With ωB97M-V/SMD//B3LYP-D4, we obtain for the aqueous cleavage of the Ti-N bond of Ti(NH2)3-NHTi(NH2)3 (a cluster model of a nitrogen-rich nitride of Ti) by H2O2 (keeping its O-O bond) (extra explicit waters: 3, etchant: 1 M, path: new group binds to the metal first) (remark: this method missed its lab check; includes the metal's uptake of water; the metal may hold too few waters; forms with a further bridge, which can be much lower, were left out) a G(reactant complex) − G(separated reactants) at 25 °C of -348.9 kJ mol⁻¹, a Gibbs free energy of the first intermediate (bond intact, new non-water ligand on the metal) relative to the separated reactants at 25 °C of -375.2 kJ mol⁻¹, a relative Gibbs energy of TS2 (hydrogen transfer, 25 °C, separated reactants as zero) of -368.8 kJ mol⁻¹, a relative Gibbs energy ΔG of INT2 (bond uncleaved, incoming non-water group bound to the metal, 25 °C, separated reactants as zero) of -402.0 kJ mol⁻¹, a Gibbs free energy of TS3 (Ti-N bond cleavage) relative to the separated reactants at 25 °C of -365.7 kJ mol⁻¹ and a Gibbs energy ΔG of the post-reactive complex relative to the reactants at infinite separation (25 °C) of -459.6 kJ mol⁻¹.

With transition-state theory on HSE06-D3(BJ)//r2SCAN+rVV10, we obtain for H2 adsorbed on AlN(0001) terminated by 75% Al-NH2 and 25% Al-NH3, following the surface step N-H(s) + MoF6 → N-MoF5(s) + HF (1.00 nm² supercell) (remark: not checked against measurements; the polar slab has an unscreened field; the precursor's own reaction is doubtful; the reference surface relaxed to a lower form) a log10 of the first-order rate constant for molecular desorption in s⁻¹ at 150 °C of 12.9, a log10 of the first-order rate constant for molecular desorption in s⁻¹ at 250 °C of 13.0, a log10 of the first-order rate constant for molecular desorption in s⁻¹ at 350 °C of 13.0 and a log10 of the first-order rate constant for molecular desorption in s⁻¹ at 450 °C of 12.9.

With LAK on r2SCAN geometries, we obtain for a Ga atom (bonded to 4 O; 2.34 Å from the defect) at interstitial H (charge -1; as H on metal; nearest metals In at 1.8 Å, Ga at 2.3 Å, Ga at 2.9 Å, In at 3.0 Å and Ga at 3.2 Å) in amorphous In-Ga oxide (In:Ga = 1:1) (remark: such values missed their lab check; a learned potential made the glass; usually not the lowest form at this charge) a ⁷¹Ga quadrupole coupling C_Q (eQV_zz/h) of -24.7 MHz.

With B2GP-PLYP-D3(BJ)//ωB97X-D3(BJ), we obtain for the gas-phase dissociative ionization e⁻ + BO → B⁺ + O + 2 e⁻ (remark: not checked against measurements) a 0 K thermochemical threshold energy of 16.77 eV.

With optB88-vdW//rev-vdW-DF2, we obtain for NiCp2 adsorbed on Ni/Si-terminated NiSi(111) (remark: the same calculation in rev-vdW-DF2 missed its lab check) an adsorption energy ΔE_ads (exothermic negative) of -1.91 eV and a formation energy relative to Ni(s), CH4(g) and H2(g) of 10.96 eV.

Calculations on a surface Ru atom (bonded to 6 Al and 4 Ru, and to Cl and Mo of the adsorbate; 0.3 Å above the adsorbate-free surface's top heavy atom) beside intact adsorbed MoO2Cl2 on clean RuAl(110) surface (θ = 1.00 nm⁻²) with r2SCAN ΔSCF on r2SCAN+rVV10 geometries (remark: its lab check passed, but had no case like this; partly dissociated, with a bond stretched by over 18%; at best metastable, as a reacted form is lower) yield a Ru 3d5/2 binding energy shift relative to the substrate peak of 0.52 eV, a Ru 3d5/2 CLS in the initial-state approximation, relative to the substrate peak of 0.60 eV and a relaxation contribution to the Ru 3d5/2 chemical shift with respect to the substrate peak of -0.08 eV.

With RPBE, we obtain for Cl substituting for Si at the Σ9 (221)[1-10] symmetric tilt grain boundary in fluorite CoSi2 (one impurity atom per 1.27 nm²) (remark: not checked against measurements) an impurity segregation energy at the most favourable site with respect to a substitutional lattice site in bulk CoSi2 (negative = exothermic) of -0.90 eV.

Calculations on an isolated system of one neutral selenium atom and one neutral tellurium atom (lowest-energy state found, classical scattering from the repulsive branch, Te incident on Se at rest, as a function of laboratory energy) with scalar-relativistic r2SCAN (remark: not checked against measurements) yield a stopping cross section due to elastic nuclear collisions at 262 eV of 621 eV Å², a stopping cross section due to elastic nuclear collisions at 785 eV of 1170 eV Å², a stopping cross section due to elastic nuclear collisions at 2616 eV of 2170 eV Å² and a stopping cross section due to elastic nuclear collisions at 7847 eV of 3390 eV Å².

With RPBE//r2SCAN+rVV10, we obtain for the reaction HF(g) → HF(surface, split or whole) on Si0.5Ge0.5(100)-(2×1) with one H per dimer atom, at an adsorbed HF amount of 1.6 nm⁻² (1.23 nm² surface cell) (remark: r2SCAN+rVV10 missed its lab check on metals; a rebuilt layer, which a real surface needn't reach; one random arrangement of the alloy) a coverage-averaged reaction energy, 0 → this coverage of -0.81 eV and an incremental reaction energy, averaged from 0.8 per nm² up to this coverage of -0.94 eV.

Calculations on CHCHCHCHC* → CCHCHCHC* + H* on Ru(10-11) with harmonic transition-state theory on rev-vdW-DF2 (remark: this method missed its lab check on barriers) yield a 200 °C forward rate constant, log10(k/s⁻¹) of 10.2, a 300 °C forward rate constant, log10(k/s⁻¹) of 10.8, a 400 °C forward rate constant, log10(k/s⁻¹) of 11.3 and a log10 of the reverse rate constant in s⁻¹ at 300 °C, per site at unit coverages of 7.3.

With harmonic transition-state theory on RPBE//rev-vdW-DF2, we obtain for the elementary step MoOCl4* + H* → MoOCl3* + HCl* on β-Mo2N(001) with mixed Mo/N termination (remark: probably too high; only an estimate, as no saddle converged) a log10(kf/s⁻¹) at 200 °C, per site at unit coverages of 1.4, a log10(kf/s⁻¹) at 300 °C, per site at unit coverages of 3.7, a log10(kf/s⁻¹) at 400 °C, per site at unit coverages of 5.4 and a log10 of the reverse rate constant in s⁻¹ at 300 °C, per site at unit coverages of 11.8.

With binary-encounter-Bethe (BEB) theory on Hartree-Fock orbitals with an ωB97M-V threshold, we obtain for gaseous GeH(OH)2 (name: hydridodihydroxogermanium) (remark: not checked against measurements) a maximum total EI cross section of 6.89 Å² and an electron ionization (EI) cross-section peak energy of 82 eV.

Calculations on an O atom (bonded to 1 Ga and 3 Zn at 1.82 to 2.40 Å) in Ga-Zn-O in the amorphous phase (Ga:Zn at. ratio 1:2) (quenched, defect-free, sample ID 1) with r2SCAN meta-GGA (remark: such values missed their lab check; a learned potential made the glass) yield a nuclear quadrupole coupling constant C_Q of ¹⁷O of 3.45 MHz and a ηQ of 0.48.

Calculations on the Al PKA in Al2O3 (corundum, CN = 6 (O), 190 atoms, 0 K, one run with E_PKA = 39.1 eV, direction [0.57 0.43 -1 -0.31], 3° off a PKA-to-ligand vector, impact parameter b = 0.1 Å to O 1.9 Å ahead) with r2SCAN molecular dynamics yield a time at which the potential energy reaches its maximum of 67.8 fs, a displacement of the primary knock-on atom from its lattice site at maximum potential energy of 0.76 Å, a minimum Al–Al pair separation r_min attained in the simulation box of 2.26 Å, a d_min(Al–O) reached in the cell of 1.14 Å and a minimum O–O pair separation r_min attained in the simulation box of 1.29 Å.

With RPBE//rev-vdW-DF2, we obtain for the reaction Rh(EtCp)(CO)2* + H* → Rh(CO)2* + EtCpH* on Rh(111) (EtCpH: 1-ethylcyclopentadiene) (remark: the path may rise further; only an estimate, as no saddle converged) a reaction barrier referenced to the separately adsorbed reactants of 1.62 eV.

Calculations on hydrogen trapped by the titanium vacancy in TiAlN2 [I41/amd] with r2SCAN+rVV10 on rescaled r2SCAN geometries (remark: not checked against measurements; the lone vacancy reconstructs, with one Al atom moved from its own site to a site of Ti) yield a log10 of the vacancy concentration per host atom required to trap 50% of the H at 100 °C of -28.3, a log10 of the vacancy concentration per host atom required to trap 50% of the H at 400 °C of -15.7 and a log10 of the vacancy concentration per host atom required to trap 50% of the H at 800 °C of -9.8.

Calculations on CH3OH* → CH3* + OH* on Si-terminated tetragonal WSi2(112) with RPBE//rev-vdW-DF2 (remark: not checked against measurements) yield a reaction energy relative to isolated adsorbed species, without coadsorbate interactions of -2.39 eV.

Calculations on a threefold-coordinated Si atom with one dangling bond and three N neighbours, near the interface between Si3N4 and the polar faces of GaN (1.0 Å into the amorphous Si3N4 from interface 2, the N face, (000-1), of GaN against Si3N4, total charge 0, reaction: Si• + H2 → Si-H + H) with RPBE (remark: one path at one site in one model; the products have a lower arrangement; not checked against measurements) yield an ETS − EFS of 0.06 eV and an energy of the final state relative to the initial state of 0.57 eV.

With ωB97M-V//ωB97X-D3(BJ), we obtain for the gas-phase reaction MoH2Cp2 + Si(OH)(OSiH3)3 → MoHCp2(OH) + SiH(OSiH3)3 (second reactant: a molecular model of a lone silanol; surface modeled: silica) (remark: not checked against measurements) a ΔrH(298 K) of 148.9 kJ mol⁻¹, a reaction Gibbs energy ΔrG at 100 °C and 1 bar of 155.1 kJ mol⁻¹, a reaction Gibbs energy ΔrG at 200 °C and 1 bar of 156.3 kJ mol⁻¹, a reaction Gibbs energy ΔrG at 300 °C and 1 bar of 157.5 kJ mol⁻¹ and a reaction Gibbs energy ΔrG at 400 °C and 1 bar of 158.7 kJ mol⁻¹.

With HSE06 ΔSCF on r2SCAN+rVV10 geometries, we obtain for a surface Hf atom (bonded to 6 O, and to I of the adsorbate; 1.5 Å below the adsorbate-free surface's top heavy atom) beside reacted HI (split into I (on Hf) and H (on O)) on hydroxylated monoclinic HfO2(-111), with 2.3 terminal OH and 2.3 bridging OH per nm² (coverage 0.76 per nm²) (remark: its lab check passed, but had no case like this; its calibration, in a metal, may not carry over; other products may be lower; less sure for a transition metal in a compound) a Hf 4f7/2 core-electron binding energy (CEBE) from the adsorbate-free substrate's vacuum level on a scale anchored to one measured line of 21.33 eV.

Calculations on an In atom (bonded to 6 O; 2.49 Å from the defect) at interstitial H (charge -1; as a hydroxyl; nearest metals Zn at 2.1 Å, In at 2.5 Å, In at 2.5 Å, In at 2.6 Å and In at 3.2 Å) in amorphous In-Zn oxide (In:Zn = 5:1) with HSE06 on r2SCAN geometries (remark: such values missed their lab check, which had only other elements; a learned potential made the glass; it may ionize in a larger cell; metals trap two of the electrons, and in HSE06 such forms are almost never as stable as charge +1) yield a nuclear quadrupole interaction constant C_Q(¹¹⁵In) of 126 MHz.

Calculations on the O–vacancy complex in W [Im-3m] (nearest neighbors of O: 5 W) with r2SCAN meta-GGA (remark: not checked against measurements) yield a vacancy trapping energy of interstitial oxygen neglecting zero-point energy (positive when trapping is favorable) of 3.31 eV and a vacancy trapping energy of interstitial oxygen with zero-point correction (positive when trapping is favorable) of 3.36 eV.

With r2SCAN meta-GGA, we obtain for an In atom (bonded to 5 O; to 6 O without the defect; 2.29 Å from the defect) at an O vacancy (charge +2; the missing O was bonded to 4 In; nearest metals In at 2.3 Å, In at 2.3 Å, In at 2.3 Å, In at 2.5 Å and In at 3.3 Å) in In-Zn-O in the amorphous phase (In:Zn at. ratio 1:1) (remark: not checked against measurements; a learned potential made the glass; the structure isn't a minimum in HSE06; includes a lasting rearrangement of the glass; without the cell's charged background, about 0.2 eV higher per unit of positive charge; with the core hole its sign may differ) an In 1s XPS binding energy shift (initial-state approximation) referenced to the mean of all In sites in the defect-free film of -0.07 eV and an In 1s BE shift (initial state only, same atom, defective minus pristine) of 0.25 eV.

Calculations on an H atom (neighbours Ga at 1.63 Å (which has 3 O), Ga at 1.84 Å (3 O); nearest O at 2.65 and 2.76 Å) at an O vacancy holding one H (charge 0; as H on metal; the missing O was bonded to 3 Ga; nearest metals Ga at 1.6 Å, Ga at 1.9 Å, Ga at 2.1 Å, Ga at 3.6 Å and Ga at 3.6 Å) in Ga-Zn-O in the amorphous phase (Ga:Zn at. ratio 2:1) with LAK on r2SCAN geometries (remark: a learned potential made the glass; this form is never the stable one in HSE06) yield a Ns↑ − Ns↓ in the atom's PAW sphere of 0.029 electrons.